Relaxed structures from a DFT study of Se at the Σ9 (114)[1-10] symmetric tilt grain boundary in bcc Mo

They can include metastable forms and reference structures, such as a clean host or a free molecule. Learned potentials proposed many of the starting structures, and made any amorphous part.

A periodic cell (143 Mo and 1 Se atoms), relaxed in r2SCAN with the first 20 atoms held:
144
Lattice="8.9117 0 0 0 9.4523 0 0 0 27.2938" pbc="T T T"
Mo 1.114 3.699 0.082
Mo 5.57 3.699 0.082
Mo 3.342 8.425 0.082
Mo 7.798 8.425 0.082
Mo 1.114 1.07 0.304
Mo 5.57 1.07 0.304
Mo 3.342 5.796 0.304
Mo 7.798 5.796 0.304
Mo 3.342 3.192 1.466
Mo 7.798 3.192 1.466
Mo 1.114 7.918 1.466
Mo 5.57 7.918 1.466
Mo 3.342 0.528 25.355
Mo 7.798 0.528 25.355
Mo 1.114 5.255 25.355
Mo 5.57 5.255 25.355
Mo 3.342 3.078 26.033
Mo 7.798 3.078 26.033
Mo 1.114 7.804 26.033
Mo 5.57 7.804 26.033
Mo 3.343 0.625 2.092
Mo 7.798 0.625 2.092
Mo 1.115 5.349 2.094
Mo 5.571 5.351 2.092
Mo 1.116 2.661 2.866
Mo 5.571 2.662 2.866
Mo 3.343 7.387 2.867
Mo 7.8 7.387 2.866
Mo 1.116 0.061 3.562
Mo 5.572 0.061 3.561
Mo 3.344 4.787 3.561
Mo 7.8 4.786 3.561
Mo 3.342 2.129 4.356
Mo 7.8 2.129 4.355
Mo 1.116 6.857 4.355
Mo 5.571 6.855 4.355
Mo 1.116 4.253 5.06
Mo 5.572 4.254 5.056
Mo 3.344 8.979 5.056
Mo 7.8 8.98 5.056
Mo 1.116 1.621 5.826
Mo 5.571 1.623 5.82
Mo 3.344 6.349 5.823
Mo 7.8 6.349 5.823
Mo 3.345 3.733 6.537
Mo 7.798 3.733 6.536
Mo 1.116 8.458 6.539
Mo 5.572 8.46 6.536
Mo 3.342 1.087 7.33
Mo 7.801 1.088 7.33
Mo 1.115 5.811 7.328
Mo 5.571 5.816 7.33
Mo 1.115 3.198 8.045
Mo 5.571 3.2 8.035
Mo 3.341 7.926 8.037
Mo 7.8 7.927 8.037
Mo 1.114 0.564 8.797
Mo 5.57 0.579 8.79
Mo 3.342 5.3 8.796
Mo 7.798 5.3 8.796
Mo 3.339 2.695 9.509
Mo 7.803 2.696 9.508
Mo 1.115 7.414 9.508
Mo 5.571 7.419 9.501
Mo 3.34 0.032 10.298
Mo 7.803 0.033 10.298
Mo 1.115 4.771 10.303
Mo 5.57 4.765 10.298
Mo 1.116 2.171 10.982
Mo 5.572 2.163 10.996
Mo 3.336 6.903 11.014
Mo 7.806 6.903 11.013
Mo 3.341 4.184 11.725
Mo 7.8 4.185 11.723
Mo 5.572 8.921 11.706
Mo 1.115 8.961 11.793
Mo 3.34 1.62 12.386
Mo 7.803 1.621 12.387
Mo 1.115 6.386 12.396
Mo 5.571 6.375 12.373
Mo 5.572 1.043 13.728
Se 1.114 1.107 13.747
Mo 3.349 5.737 13.737
Mo 7.793 5.736 13.736
Mo 1.113 3.693 13.797
Mo 5.569 3.671 13.896
Mo 3.385 8.345 13.944
Mo 7.752 8.344 13.937
Mo 3.356 1.543 15.109
Mo 7.783 1.543 15.109
Mo 1.114 6.287 15.112
Mo 5.57 6.294 15.109
Mo 3.344 4.115 15.742
Mo 7.793 4.116 15.742
Mo 5.57 8.842 15.745
Mo 1.114 8.861 15.66
Mo 1.113 2.086 16.501
Mo 5.57 2.078 16.504
Mo 3.333 6.807 16.501
Mo 7.806 6.806 16.5
Mo 1.114 4.677 17.2
Mo 5.569 4.674 17.199
Mo 3.341 9.399 17.193
Mo 7.799 9.399 17.193
Mo 3.338 2.604 17.991
Mo 7.802 2.605 17.991
Mo 1.114 7.322 17.991
Mo 5.571 7.327 17.996
Mo 1.114 0.469 18.687
Mo 5.57 0.483 18.693
Mo 3.339 5.204 18.696
Mo 7.801 5.205 18.696
Mo 1.114 3.098 19.444
Mo 5.57 3.104 19.455
Mo 3.341 7.832 19.459
Mo 7.8 7.832 19.459
Mo 3.341 0.994 20.169
Mo 7.8 0.994 20.169
Mo 1.114 5.716 20.174
Mo 5.571 5.72 20.171
Mo 3.344 3.636 20.968
Mo 7.798 3.636 20.968
Mo 1.115 8.36 20.961
Mo 5.571 8.365 20.965
Mo 1.115 1.52 21.668
Mo 5.571 1.521 21.674
Mo 3.343 6.249 21.673
Mo 7.798 6.249 21.673
Mo 1.115 4.145 22.422
Mo 5.571 4.146 22.428
Mo 3.342 8.873 22.428
Mo 7.799 8.873 22.427
Mo 3.342 2.022 23.145
Mo 7.799 2.023 23.146
Mo 1.115 6.75 23.146
Mo 5.571 6.75 23.145
Mo 3.343 4.683 23.937
Mo 7.799 4.683 23.937
Mo 1.115 9.409 23.933
Mo 5.572 9.409 23.936
Mo 1.115 2.558 24.644
Mo 5.571 2.558 24.646
Mo 3.343 7.284 24.645
Mo 7.8 7.284 24.645

A periodic cell (144 Mo and 1 Se atoms), relaxed in r2SCAN with the first 20 atoms held:
145
Lattice="8.9117 0 0 0 9.4523 0 0 0 27.2938" pbc="T T T"
Mo 1.114 3.699 0.082
Mo 5.57 3.699 0.082
Mo 3.342 8.425 0.082
Mo 7.798 8.425 0.082
Mo 1.114 1.07 0.304
Mo 5.57 1.07 0.304
Mo 3.342 5.796 0.304
Mo 7.798 5.796 0.304
Mo 3.342 3.192 1.466
Mo 7.798 3.192 1.466
Mo 1.114 7.918 1.466
Mo 5.57 7.918 1.466
Mo 3.342 0.528 25.355
Mo 7.798 0.528 25.355
Mo 1.114 5.255 25.355
Mo 5.57 5.255 25.355
Mo 3.342 3.078 26.033
Mo 7.798 3.078 26.033
Mo 1.114 7.804 26.033
Mo 5.57 7.804 26.033
Mo 3.342 0.623 2.077
Mo 7.798 0.623 2.077
Mo 1.114 5.349 2.074
Mo 5.57 5.349 2.074
Mo 1.115 2.655 2.847
Mo 5.57 2.654 2.849
Mo 3.342 7.38 2.844
Mo 7.799 7.379 2.843
Mo 1.114 0.054 3.539
Mo 5.571 0.053 3.54
Mo 3.342 4.781 3.543
Mo 7.798 4.78 3.54
Mo 3.343 2.12 4.328
Mo 7.797 2.12 4.326
Mo 1.113 6.847 4.326
Mo 5.569 6.846 4.33
Mo 1.114 4.244 5.021
Mo 5.569 4.244 5.022
Mo 3.341 8.969 5.027
Mo 7.798 8.969 5.024
Mo 1.113 1.609 5.783
Mo 5.57 1.608 5.791
Mo 3.341 6.338 5.781
Mo 7.796 6.337 5.779
Mo 3.343 3.717 6.495
Mo 7.795 3.72 6.494
Mo 1.113 8.444 6.494
Mo 5.567 8.444 6.498
Mo 3.343 1.073 7.284
Mo 7.792 1.071 7.279
Mo 1.115 5.802 7.277
Mo 5.563 5.801 7.287
Mo 1.112 3.182 7.973
Mo 5.568 3.187 7.981
Mo 3.344 7.912 7.994
Mo 7.788 7.911 7.984
Mo 1.115 0.55 8.731
Mo 3.347 5.288 8.723
Mo 7.794 5.289 8.718
Mo 5.563 0.556 8.761
Mo 3.334 2.661 9.447
Mo 7.795 2.651 9.439
Mo 1.109 7.398 9.453
Mo 5.569 7.396 9.462
Mo 5.557 4.748 10.241
Mo 1.106 4.756 10.215
Mo 3.345 9.446 10.227
Mo 7.799 9.434 10.209
Mo 1.127 2.123 10.923
Mo 5.555 2.126 10.939
Mo 3.34 6.875 10.959
Mo 7.788 6.877 10.956
Mo 7.852 4.205 11.539
Mo 3.255 4.216 11.611
Mo 1.12 8.879 11.659
Mo 5.572 8.902 11.738
Mo 7.889 1.479 12.29
Mo 3.316 1.552 12.331
Mo 1.068 6.374 12.353
Mo 5.567 6.372 12.363
Mo 1.147 0.989 13.718
Mo 5.593 1.077 13.723
Se 7.003 3.332 13.734
Mo 4.592 3.653 13.735
Mo 7.834 5.763 13.748
Mo 3.288 5.88 13.734
Mo 1.379 3.622 13.81
Mo 3.366 8.448 13.999
Mo 7.805 8.365 13.956
Mo 1.082 6.312 15.147
Mo 5.566 6.299 15.144
Mo 3.324 1.511 15.156
Mo 7.888 1.471 15.189
Mo 5.582 8.84 15.725
Mo 1.116 8.827 15.8
Mo 3.269 4.165 15.868
Mo 7.86 4.163 15.943
Mo 5.565 2.076 16.541
Mo 3.345 6.807 16.546
Mo 1.135 2.067 16.558
Mo 7.792 6.803 16.557
Mo 1.116 4.686 17.276
Mo 5.561 4.676 17.262
Mo 3.349 9.384 17.25
Mo 7.804 9.376 17.257
Mo 1.116 7.327 18.041
Mo 5.577 7.325 18.034
Mo 3.34 2.587 18.051
Mo 7.802 2.583 18.055
Mo 1.118 0.473 18.743
Mo 5.571 0.479 18.713
Mo 3.353 5.213 18.772
Mo 7.8 5.214 18.777
Mo 1.118 3.099 19.508
Mo 5.574 3.105 19.501
Mo 3.349 7.833 19.496
Mo 7.793 7.832 19.505
Mo 3.348 0.993 20.209
Mo 7.797 0.991 20.209
Mo 1.12 5.72 20.215
Mo 5.568 5.72 20.21
Mo 3.346 3.633 21.005
Mo 7.799 3.635 21.005
Mo 1.117 8.363 20.999
Mo 5.572 8.363 20.997
Mo 1.116 1.519 21.705
Mo 5.572 1.517 21.697
Mo 3.344 6.252 21.712
Mo 7.8 6.252 21.713
Mo 3.343 8.871 22.449
Mo 1.117 4.145 22.455
Mo 5.573 4.145 22.454
Mo 7.799 8.872 22.453
Mo 3.344 2.023 23.167
Mo 7.798 2.023 23.167
Mo 1.116 6.75 23.168
Mo 5.571 6.75 23.165
Mo 3.343 4.683 23.953
Mo 7.799 4.683 23.956
Mo 1.115 9.409 23.953
Mo 5.572 9.409 23.953
Mo 1.115 2.557 24.661
Mo 5.571 2.557 24.658
Mo 3.344 7.284 24.665
Mo 7.8 7.282 24.666

A periodic cell (143 Mo and 1 Se atoms), relaxed in r2SCAN with the first 20 atoms held:
144
Lattice="8.9117 0 0 0 9.4523 0 0 0 27.2938" pbc="T T T"
Mo 1.114 3.699 0.082
Mo 5.57 3.699 0.082
Mo 3.342 8.425 0.082
Mo 7.798 8.425 0.082
Mo 1.114 1.07 0.304
Mo 5.57 1.07 0.304
Mo 3.342 5.796 0.304
Mo 7.798 5.796 0.304
Mo 3.342 3.192 1.466
Mo 7.798 3.192 1.466
Mo 1.114 7.918 1.466
Mo 5.57 7.918 1.466
Mo 3.342 0.528 25.355
Mo 7.798 0.528 25.355
Mo 1.114 5.255 25.355
Mo 5.57 5.255 25.355
Mo 3.342 3.078 26.033
Mo 7.798 3.078 26.033
Mo 1.114 7.804 26.033
Mo 5.57 7.804 26.033
Mo 3.342 0.621 2.094
Mo 7.797 0.619 2.094
Mo 1.114 5.347 2.087
Mo 5.57 5.348 2.088
Mo 1.115 2.654 2.865
Mo 5.57 2.655 2.865
Mo 3.342 7.38 2.866
Mo 7.799 7.382 2.867
Mo 1.115 0.053 3.563
Mo 5.57 0.053 3.563
Mo 3.343 4.777 3.564
Mo 7.799 4.778 3.562
Mo 5.571 6.848 4.35
Mo 3.342 2.119 4.355
Mo 7.798 2.119 4.353
Mo 1.114 6.847 4.35
Mo 1.114 4.242 5.05
Mo 5.571 4.242 5.051
Mo 3.343 8.968 5.057
Mo 7.799 8.968 5.056
Mo 1.115 1.608 5.823
Mo 5.569 1.607 5.824
Mo 3.342 6.334 5.824
Mo 7.798 6.335 5.821
Mo 3.342 3.716 6.542
Mo 7.798 3.718 6.536
Mo 1.114 8.446 6.534
Mo 5.569 8.446 6.534
Mo 3.342 1.067 7.335
Mo 7.797 1.069 7.326
Mo 1.114 5.804 7.314
Mo 5.569 5.804 7.313
Mo 1.115 3.184 8.025
Mo 5.567 3.184 8.026
Mo 3.341 7.909 8.038
Mo 7.797 7.911 8.036
Mo 1.115 0.548 8.808
Mo 5.566 0.548 8.809
Mo 3.34 5.277 8.798
Mo 7.796 5.279 8.796
Mo 3.341 2.657 9.527
Mo 7.797 2.664 9.506
Mo 1.117 7.401 9.503
Mo 5.564 7.402 9.503
Mo 3.341 0.011 10.337
Mo 7.796 0.007 10.302
Mo 1.113 4.747 10.269
Mo 5.568 4.747 10.268
Mo 1.115 2.134 10.989
Mo 5.565 2.134 10.989
Mo 3.341 6.87 10.997
Mo 7.797 6.872 10.997
Mo 3.341 4.169 11.736
Mo 7.796 4.173 11.736
Mo 1.109 8.907 11.794
Mo 5.573 8.907 11.795
Mo 7.797 1.586 12.387
Mo 1.118 6.334 12.384
Mo 5.564 6.335 12.384
Mo 3.341 1.625 12.458
Mo 1.032 3.743 13.391
Mo 5.648 3.744 13.389
Mo 3.337 8.323 13.687
Mo 7.797 8.429 13.672
Mo 1.123 1.079 13.78
Mo 5.561 1.079 13.781
Mo 3.342 5.716 13.772
Mo 7.798 5.779 13.774
Mo 7.798 1.609 15.113
Mo 1.103 6.288 15.117
Mo 5.581 6.286 15.117
Se 3.341 1.596 15.155
Mo 1.097 8.831 15.731
Mo 5.585 8.83 15.73
Mo 3.342 4.117 15.791
Mo 7.797 4.152 15.786
Mo 1.101 2.105 16.499
Mo 5.581 2.105 16.499
Mo 3.342 6.822 16.488
Mo 7.798 6.85 16.499
Mo 1.113 4.7 17.206
Mo 5.57 4.7 17.207
Mo 3.342 9.421 17.185
Mo 7.796 9.427 17.193
Mo 3.341 2.631 17.999
Mo 7.797 2.633 17.997
Mo 1.117 7.357 17.991
Mo 5.566 7.357 17.991
Mo 1.11 0.502 18.697
Mo 5.572 0.502 18.697
Mo 3.341 5.244 18.71
Mo 7.797 5.235 18.71
Mo 1.112 3.128 19.467
Mo 5.571 3.127 19.467
Mo 3.341 7.846 19.455
Mo 7.797 7.854 19.46
Mo 3.341 1.008 20.171
Mo 7.798 1.012 20.164
Mo 1.116 5.743 20.167
Mo 5.567 5.742 20.166
Mo 3.342 3.646 20.952
Mo 7.798 3.65 20.964
Mo 1.115 8.38 20.964
Mo 5.568 8.38 20.964
Mo 1.115 1.536 21.672
Mo 5.57 1.536 21.672
Mo 3.341 6.262 21.68
Mo 7.798 6.265 21.679
Mo 1.116 4.157 22.429
Mo 5.568 4.157 22.429
Mo 3.342 8.883 22.422
Mo 7.798 8.886 22.426
Mo 3.342 2.033 23.144
Mo 7.798 2.031 23.144
Mo 1.114 6.759 23.144
Mo 5.57 6.759 23.145
Mo 3.342 4.689 23.932
Mo 7.799 4.691 23.937
Mo 1.116 9.417 23.937
Mo 5.569 9.417 23.937
Mo 1.115 2.564 24.646
Mo 5.571 2.563 24.645
Mo 7.799 7.29 24.65
Mo 3.342 7.288 24.652

A periodic cell (143 Mo and 1 Se atoms), relaxed in r2SCAN with the first 20 atoms held:
144
Lattice="8.9117 0 0 0 9.4523 0 0 0 27.2938" pbc="T T T"
Mo 1.114 3.699 0.082
Mo 5.57 3.699 0.082
Mo 3.342 8.425 0.082
Mo 7.798 8.425 0.082
Mo 1.114 1.07 0.304
Mo 5.57 1.07 0.304
Mo 3.342 5.796 0.304
Mo 7.798 5.796 0.304
Mo 3.342 3.192 1.466
Mo 7.798 3.192 1.466
Mo 1.114 7.918 1.466
Mo 5.57 7.918 1.466
Mo 3.342 0.528 25.355
Mo 7.798 0.528 25.355
Mo 1.114 5.255 25.355
Mo 5.57 5.255 25.355
Mo 3.342 3.078 26.033
Mo 7.798 3.078 26.033
Mo 1.114 7.804 26.033
Mo 5.57 7.804 26.033
Mo 3.342 0.624 2.092
Mo 7.798 0.624 2.092
Mo 5.57 5.35 2.088
Mo 1.114 5.35 2.087
Mo 1.115 2.659 2.866
Mo 5.57 2.659 2.866
Mo 3.343 7.385 2.86
Mo 7.799 7.386 2.861
Mo 1.116 0.059 3.562
Mo 5.57 0.059 3.561
Mo 3.342 4.784 3.566
Mo 7.799 4.784 3.561
Mo 3.342 2.127 4.354
Mo 7.798 2.126 4.354
Mo 1.114 6.852 4.352
Mo 5.57 6.852 4.352
Mo 1.115 4.249 5.051
Mo 5.569 4.249 5.052
Mo 3.342 8.975 5.059
Mo 7.798 8.977 5.055
Mo 1.114 1.617 5.823
Mo 5.569 1.617 5.823
Mo 3.342 6.342 5.815
Mo 7.798 6.346 5.816
Mo 3.342 3.722 6.547
Mo 7.798 3.725 6.537
Mo 1.116 8.454 6.537
Mo 5.567 8.455 6.536
Mo 3.341 1.079 7.321
Mo 7.798 1.082 7.329
Mo 1.115 5.814 7.327
Mo 5.568 5.814 7.327
Mo 1.111 3.198 8.022
Mo 5.571 3.198 8.022
Mo 3.341 7.916 8.038
Mo 7.797 7.925 8.031
Mo 1.11 0.564 8.796
Mo 5.571 0.565 8.795
Mo 3.341 5.308 8.784
Mo 7.797 5.297 8.784
Mo 3.341 2.686 9.492
Mo 7.797 2.687 9.5
Mo 1.116 7.413 9.507
Mo 5.566 7.412 9.506
Mo 3.342 0.023 10.305
Mo 7.797 0.028 10.294
Mo 1.113 4.754 10.283
Mo 5.569 4.753 10.283
Mo 1.102 2.153 10.994
Mo 5.583 2.153 10.994
Mo 3.341 6.875 11.01
Mo 7.797 6.897 10.996
Mo 3.342 4.156 11.692
Mo 7.798 4.189 11.702
Mo 1.096 8.869 11.747
Mo 5.587 8.869 11.746
Se 3.341 1.649 12.346
Mo 7.798 1.64 12.383
Mo 1.104 6.321 12.382
Mo 5.581 6.32 12.382
Mo 1.12 1.066 13.708
Mo 5.563 1.065 13.707
Mo 3.343 5.709 13.718
Mo 7.798 5.775 13.717
Mo 3.337 8.312 13.871
Mo 7.795 8.425 13.871
Mo 1.031 3.727 14.098
Mo 5.648 3.728 14.098
Mo 3.34 1.587 15.035
Mo 7.795 1.551 15.106
Mo 1.117 6.291 15.113
Mo 5.565 6.292 15.113
Mo 7.796 4.13 15.749
Mo 1.107 8.863 15.694
Mo 5.573 8.864 15.694
Mo 3.34 4.128 15.751
Mo 1.115 2.083 16.505
Mo 5.564 2.083 16.506
Mo 3.341 6.816 16.5
Mo 7.796 6.818 16.502
Mo 1.113 4.689 17.226
Mo 5.567 4.688 17.226
Mo 3.34 9.409 17.156
Mo 7.796 9.405 17.189
Mo 3.341 2.598 17.969
Mo 7.797 2.604 17.99
Mo 1.117 7.342 17.995
Mo 5.564 7.342 17.995
Mo 1.115 0.483 18.685
Mo 5.566 0.483 18.686
Mo 3.34 5.212 18.697
Mo 7.796 5.212 18.7
Mo 1.116 3.11 19.465
Mo 5.566 3.111 19.465
Mo 3.341 7.837 19.455
Mo 7.797 7.839 19.456
Mo 3.341 0.995 20.161
Mo 7.797 0.997 20.17
Mo 1.113 5.73 20.182
Mo 5.569 5.73 20.182
Mo 3.342 3.639 20.958
Mo 7.797 3.64 20.966
Mo 1.114 8.369 20.967
Mo 5.57 8.368 20.968
Mo 1.115 1.525 21.672
Mo 5.569 1.526 21.672
Mo 3.341 6.252 21.673
Mo 7.798 6.253 21.676
Mo 1.114 4.15 22.43
Mo 5.57 4.15 22.43
Mo 3.343 8.876 22.426
Mo 7.798 8.877 22.426
Mo 3.342 2.026 23.143
Mo 7.797 2.026 23.146
Mo 1.113 6.755 23.148
Mo 5.57 6.754 23.149
Mo 3.342 4.683 23.933
Mo 7.799 4.683 23.934
Mo 1.115 9.412 23.935
Mo 5.57 9.412 23.935
Mo 1.115 2.559 24.647
Mo 5.57 2.559 24.646
Mo 3.342 7.285 24.645
Mo 7.798 7.286 24.644

A periodic cell (143 Mo and 1 Se atoms), relaxed in r2SCAN with the first 20 atoms held:
144
Lattice="8.9117 0 0 0 9.4523 0 0 0 27.2938" pbc="T T T"
Mo 1.114 3.699 0.082
Mo 5.57 3.699 0.082
Mo 3.342 8.425 0.082
Mo 7.798 8.425 0.082
Mo 1.114 1.07 0.304
Mo 5.57 1.07 0.304
Mo 3.342 5.796 0.304
Mo 7.798 5.796 0.304
Mo 3.342 3.192 1.466
Mo 7.798 3.192 1.466
Mo 1.114 7.918 1.466
Mo 5.57 7.918 1.466
Mo 3.342 0.528 25.355
Mo 7.798 0.528 25.355
Mo 1.114 5.255 25.355
Mo 5.57 5.255 25.355
Mo 3.342 3.078 26.033
Mo 7.798 3.078 26.033
Mo 1.114 7.804 26.033
Mo 5.57 7.804 26.033
Mo 3.342 0.616 2.088
Mo 7.798 0.616 2.09
Mo 1.113 5.342 2.086
Mo 5.57 5.343 2.086
Mo 1.115 2.646 2.86
Mo 5.57 2.645 2.86
Mo 3.342 7.372 2.861
Mo 7.798 7.372 2.86
Mo 1.114 0.04 3.56
Mo 5.571 0.04 3.559
Mo 3.342 4.767 3.558
Mo 7.798 4.767 3.558
Mo 3.342 2.104 4.345
Mo 7.798 2.105 4.345
Mo 1.114 6.832 4.343
Mo 5.57 6.832 4.343
Mo 1.115 4.224 5.045
Mo 5.569 4.224 5.044
Mo 3.343 8.949 5.048
Mo 7.798 8.949 5.049
Mo 1.113 1.586 5.814
Mo 5.571 1.585 5.813
Mo 3.341 6.314 5.814
Mo 7.797 6.313 5.816
Mo 3.341 3.694 6.523
Mo 7.797 3.694 6.525
Mo 1.114 8.419 6.528
Mo 5.569 8.419 6.528
Mo 3.341 1.041 7.311
Mo 7.797 1.04 7.312
Mo 1.114 5.773 7.304
Mo 5.568 5.773 7.303
Mo 1.113 3.151 8.016
Mo 5.569 3.151 8.015
Mo 3.341 7.875 8.023
Mo 7.797 7.874 8.027
Mo 1.11 0.509 8.79
Mo 5.571 0.509 8.791
Mo 3.34 5.242 8.787
Mo 7.796 5.241 8.788
Mo 3.341 2.623 9.482
Mo 7.796 2.631 9.489
Mo 1.11 7.354 9.5
Mo 5.571 7.354 9.499
Mo 1.112 4.707 10.259
Mo 5.569 4.707 10.259
Mo 3.34 9.416 10.279
Mo 7.796 9.419 10.288
Mo 1.111 2.09 10.969
Mo 5.569 2.09 10.968
Mo 3.341 6.819 10.989
Mo 7.796 6.815 10.998
Mo 3.341 4.128 11.73
Mo 7.797 4.127 11.721
Mo 1.103 8.843 11.762
Mo 5.579 8.843 11.762
Mo 3.341 1.521 12.364
Mo 7.797 1.564 12.376
Mo 1.087 6.258 12.394
Mo 5.593 6.258 12.394
Mo 1.219 3.655 13.361
Mo 5.455 3.655 13.365
Mo 3.34 8.388 13.493
Mo 7.793 8.303 13.587
Mo 1.104 1.034 13.756
Mo 5.582 1.037 13.756
Mo 7.797 5.642 13.81
Mo 3.342 5.769 13.767
Mo 3.342 1.631 15.101
Mo 7.798 1.586 15.116
Mo 1.149 6.354 15.132
Mo 5.536 6.357 15.131
Se 7.832 4.06 15.794
Mo 3.345 4.172 15.793
Mo 1.117 8.885 15.759
Mo 5.566 8.888 15.759
Mo 1.123 2.131 16.492
Mo 5.561 2.13 16.492
Mo 3.342 6.875 16.502
Mo 7.798 6.878 16.506
Mo 3.342 0.019 17.196
Mo 1.124 4.742 17.232
Mo 5.566 4.741 17.225
Mo 7.798 9.433 17.179
Mo 7.797 2.642 18.04
Mo 3.343 2.656 18
Mo 1.12 7.39 18
Mo 5.566 7.39 17.998
Mo 1.119 0.53 18.705
Mo 5.566 0.529 18.705
Mo 3.347 5.26 18.715
Mo 7.797 5.275 18.718
Mo 1.121 3.152 19.469
Mo 5.565 3.151 19.467
Mo 3.343 7.875 19.461
Mo 7.798 7.884 19.466
Mo 3.342 1.035 20.171
Mo 7.798 1.034 20.167
Mo 1.115 5.766 20.188
Mo 5.571 5.766 20.187
Mo 3.344 3.672 20.97
Mo 7.799 3.67 20.98
Mo 1.112 8.4 20.972
Mo 5.573 8.4 20.972
Mo 1.116 1.554 21.679
Mo 5.569 1.554 21.679
Mo 3.342 6.279 21.673
Mo 7.799 6.276 21.662
Mo 1.115 4.172 22.432
Mo 5.571 4.172 22.431
Mo 3.343 8.896 22.431
Mo 7.798 8.895 22.431
Mo 3.342 2.043 23.145
Mo 7.798 2.043 23.144
Mo 1.114 6.768 23.152
Mo 5.571 6.768 23.153
Mo 3.343 4.698 23.944
Mo 7.799 4.697 23.942
Mo 1.115 9.425 23.941
Mo 5.571 9.425 23.939
Mo 3.343 7.295 24.649
Mo 7.798 7.296 24.639
Mo 1.115 2.568 24.651
Mo 5.572 2.568 24.651

A periodic cell (144 Mo and 1 Se atoms), relaxed in r2SCAN with the first 20 atoms held:
145
Lattice="8.9117 0 0 0 9.4523 0 0 0 27.2938" pbc="T T T"
Mo 1.114 3.699 0.082
Mo 5.57 3.699 0.082
Mo 3.342 8.425 0.082
Mo 7.798 8.425 0.082
Mo 1.114 1.07 0.304
Mo 5.57 1.07 0.304
Mo 3.342 5.796 0.304
Mo 7.798 5.796 0.304
Mo 3.342 3.192 1.466
Mo 7.798 3.192 1.466
Mo 1.114 7.918 1.466
Mo 5.57 7.918 1.466
Mo 3.342 0.528 25.355
Mo 7.798 0.528 25.355
Mo 1.114 5.255 25.355
Mo 5.57 5.255 25.355
Mo 3.342 3.078 26.033
Mo 7.798 3.078 26.033
Mo 1.114 7.804 26.033
Mo 5.57 7.804 26.033
Mo 3.341 0.61 2.076
Mo 7.798 0.61 2.075
Mo 1.114 5.336 2.074
Mo 5.569 5.335 2.074
Mo 1.115 2.632 2.845
Mo 5.57 2.632 2.846
Mo 3.343 7.358 2.842
Mo 7.798 7.357 2.84
Mo 1.115 0.025 3.542
Mo 5.571 0.025 3.542
Mo 3.343 4.753 3.543
Mo 7.798 4.753 3.545
Mo 3.342 2.086 4.321
Mo 7.799 2.085 4.319
Mo 1.116 6.812 4.324
Mo 5.569 6.812 4.324
Mo 1.116 4.202 5.02
Mo 5.57 4.201 5.02
Mo 3.343 8.929 5.02
Mo 7.798 8.927 5.018
Mo 1.115 1.56 5.786
Mo 5.569 1.561 5.786
Mo 3.343 6.289 5.781
Mo 7.798 6.285 5.777
Mo 3.341 3.665 6.493
Mo 7.798 3.665 6.494
Mo 1.114 8.388 6.495
Mo 5.569 8.389 6.495
Mo 3.341 1.013 7.268
Mo 7.797 1.014 7.263
Mo 1.115 5.736 7.275
Mo 5.568 5.736 7.276
Mo 1.115 3.114 7.979
Mo 5.568 3.114 7.978
Mo 3.341 7.842 7.981
Mo 7.796 7.84 7.976
Mo 1.118 0.47 8.744
Mo 5.563 0.471 8.745
Mo 3.341 5.207 8.736
Mo 7.797 5.199 8.733
Mo 3.341 2.588 9.448
Mo 7.796 2.579 9.445
Mo 1.116 7.305 9.448
Mo 5.565 7.305 9.448
Mo 1.123 4.656 10.234
Mo 5.558 4.655 10.234
Mo 3.34 9.384 10.226
Mo 7.797 9.356 10.181
Mo 1.12 2.047 10.915
Mo 5.561 2.047 10.916
Mo 7.797 6.747 10.913
Mo 3.341 6.783 10.936
Mo 3.34 4.109 11.674
Mo 7.797 4.101 11.662
Mo 1.131 8.806 11.699
Mo 5.552 8.807 11.699
Mo 7.797 1.424 12.227
Mo 3.341 1.507 12.331
Mo 1.117 6.231 12.349
Mo 5.563 6.232 12.348
Mo 7.795 8.203 13.211
Mo 1.275 3.644 13.409
Mo 5.4 3.646 13.415
Mo 3.341 8.382 13.462
Mo 1.131 1.029 13.748
Mo 5.552 1.03 13.75
Mo 7.795 5.673 13.754
Mo 3.34 5.792 13.752
Mo 7.795 2.809 14.272
Se 7.796 0.478 15.017
Mo 3.34 1.647 15.087
Mo 1.117 6.371 15.12
Mo 5.563 6.374 15.12
Mo 3.339 4.209 15.773
Mo 1.185 8.89 15.835
Mo 5.495 8.894 15.836
Mo 7.796 4.384 16.027
Mo 1.088 2.19 16.482
Mo 5.589 2.19 16.485
Mo 3.341 6.885 16.511
Mo 7.796 6.933 16.55
Mo 3.34 0.033 17.229
Mo 1.152 4.776 17.265
Mo 5.529 4.776 17.263
Mo 7.796 0.014 17.398
Mo 3.34 2.674 17.983
Mo 7.796 2.681 18.029
Mo 1.122 7.404 18.044
Mo 5.558 7.404 18.044
Mo 1.129 0.567 18.746
Mo 5.55 0.567 18.745
Mo 3.34 5.271 18.741
Mo 7.797 5.311 18.801
Mo 1.111 3.165 19.49
Mo 5.571 3.166 19.49
Mo 3.34 7.892 19.489
Mo 7.796 7.886 19.535
Mo 3.341 1.06 20.186
Mo 7.796 1.055 20.224
Mo 1.119 5.779 20.209
Mo 5.562 5.78 20.208
Mo 3.341 3.68 20.98
Mo 7.797 3.681 20.992
Mo 1.117 8.418 20.999
Mo 5.566 8.417 20.999
Mo 1.118 1.57 21.702
Mo 5.565 1.57 21.703
Mo 3.342 6.293 21.703
Mo 7.797 6.295 21.723
Mo 1.115 4.179 22.447
Mo 5.567 4.179 22.448
Mo 3.342 8.908 22.446
Mo 7.797 8.912 22.453
Mo 3.341 2.051 23.16
Mo 7.798 2.053 23.166
Mo 1.116 6.778 23.166
Mo 5.567 6.778 23.167
Mo 3.342 4.702 23.95
Mo 7.798 4.703 23.95
Mo 1.114 9.431 23.954
Mo 5.57 9.431 23.954
Mo 1.115 2.572 24.662
Mo 5.569 2.573 24.661
Mo 3.342 7.297 24.664
Mo 7.798 7.297 24.669
